Compound  Case  Theory  Remark  ΔE_relax (cation, neutral geometry → cation geometry) [eV]
gaseous GaCl(NMe2)  name: chloro(dimethylamido)gallium  ωB97M-V//ωB97X-D3(BJ)  the ion is at best metastable  -1.26